| formula | symmetry | functional | γ_surf [J/m²] |
|---|---|---|---|
| (0001)-oriented trigonal ScInSb2B3N3Te6 surface | P3, #143 | r2SCAN+rVV10 | 0.2 |
| (101)-oriented orthorhombic Rb2SnCl2F2 surface | Pnma, #62 | r2SCAN+rVV10 | 0.2 |